Computed values

tetragonal In2AuAgPt4 in P4/mmm, no. 123
functional: PW91
remark: doubtful: it includes the strain energy of another functional's geometry
formation enthalpy: -0.24 eV per atom

monoclinic TiHfY2O7 in Cm, no. 8
functional: MACE-MPA-0 (machine-learned potential)
formation enthalpy: -3.51 eV per atom